Simulation summary

Compound	Symmetry	Case	Method	Remark	Result
InAlPSb	P3m1, trigonal	(11-20) surface, film thickness 6.3 Å	mBEEF	-	calculated band gap 0.90 eV
HfTiAu2	C2/m, monoclinic	-	PBEsol+SOC	-	magnetic moment per atom 0.35 μB per atom
V2Al3	P4_132, cubic	(001) surface, film thickness 8.3 Å	PBEsol	-	DOS within ~0.2 eV of E_F 0.923 states/eV per atom
Sc5Pd4Au	P4/mmm, tetragonal	-	PBEsol	-	DOS within ~0.4 eV of E_F 0.753 states/eV per atom
Ga2AlSb3	Pmm2, orthorhombic	neutral Al antisite on the Ga site (site 2 of 3), calculated in a cell of 24 atoms	HSE06	-	calculated maximum gap around the Fermi energy 1.064 eV; calculated energy gap between occupied and unoccupied states 1.064 eV
VPt3	-	(001)-oriented film, ~9 Å thick ({0001} of the parent hexagonal lattice), outermost Pt replaced by Ni	PBEsol	-	work function 4.77 eV
V5Ga2Si	Fmmm, orthorhombic	neutral Si antisite on the Ga site, calculated in a cell of 32 atoms	r²SCAN	-	DOS within ~0.4 eV of E_F 0.536 states/eV per atom
TaBSe	R-3m, rhombohedral	two-dimensional (2D) nanosheet, 2L	HSEsol	-	calculated band gap 0.00 eV
O3-NaTiS2	R-3m, rhombohedral	(11-20) surface, film thickness 6.9 Å	r²SCAN	-	work function 3.74 eV
Y2PdAg	P4/mmm, tetragonal	(110) surface, film thickness 5.0 Å	r²SCAN	-	DOS within ~0.2 eV of E_F 0.929 states/eV per atom
Sb4Te3	R-3m, rhombohedral	(11-20) surface, film thickness 8.6 Å	PET-OMat-S (machine-learned potential)	-	E_surf 0.30 J m⁻²
Ruddlesden-Popper Ba2ZrO4	-	substitutional Ga impurity at the Zr site, 1 out of 5	HSE06	doubtful: a hybrid seldom loses a moment, so this one has probably kept a false state from its start	calculated maximum gap around the Fermi energy 4.918 eV; calculated energy gap between occupied and unoccupied states 0.000 eV; M_tot per cell 0.000 Bohr magnetons; maximum local spin moment 0.000 Bohr magnetons
La2Rh3Zn	R-3m, rhombohedral	substitutional Cu impurity at the Zn site, 1 out of 4	r²SCAN+SOC	-	substitution energy E_sub 0.66 eV
SrCaIrGaO6	Cm, monoclinic	-	r²SCAN	-	DOS within ~0.4 eV of E_F 0.321 states/eV per atom; spin polarisation of the electronic states near the Fermi level -80.84 %; maximum local spin moment 1.102 Bohr magnetons; enthalpy of mixing ΔH_mix from the C2/m end members Sr2IrGaO6 and Ca2IrGaO6 7.663 meV/atom
V2MoO6	P42/mnm	(001) surface, 12.3 Å film	HSEsol	-	magnetic moment per atom 0.44 μB per atom
rhombohedral perovskite LaAlO3	-	substitutional W impurity at the Al site, 1 out of 8	MS-PBEl	doubtful: it includes the strain energy of another functional's geometry	substitution energy E_sub 6.39 eV
ilmenite CdSnO3	R-3	Br substituting for O, 1 in 24	LAK	doubtful: it includes the strain energy of another functional's geometry	substitution energy E_sub 4.07 eV
LaPdGe2Si	-	(100)-oriented film, thickness ≈ 11 Å, indices referred to the ordered cell, Y substituted for the outermost La	HSE06	-	work function 4.22 eV
Mg2TiSn	P4/mmm, tetragonal	neutral N at an interstitial site, calculated in a cell of 32 atoms	r²SCAN	-	DOS within ~0.4 eV of E_F 0.635 states/eV per atom
SrBeSbH	P3m1, trigonal	(11-20) surface, film thickness 8.4 Å	HSE06	-	CBM depth below vacuum 2.84 eV
Pt4Pd4Bi	I4/mmm, tetragonal	-	r²SCAN	-	lattice parameter a 8.520 Å; unit-cell edge length c 3.965 Å
YSc4In2N7	C2/m	Pb substituting for Sc (site 2 of 2), 1 in 8	PBEsol	doubtful: the moment doesn't fit the electron count, so bands are partly filled on this k-mesh	M_tot per cell 0.875 Bohr magnetons; maximum local spin moment 0.155 Bohr magnetons
Cu2In3Ga	P-4m2, tetragonal	neutral In antisite on the Ga site, 24-atom cell, chemical potentials of the pure elements	HSE06	doubtful: it includes the strain energy of another functional's geometry	formation enthalpy 0.01 eV
AgNiSO4F	P-1	neutral Ni vacancy (site 1 of 2), 32-atom cell	MS-PBEl	-	calculated maximum gap around the Fermi energy 1.830 eV; calculated energy gap between occupied and unoccupied states 0.000 eV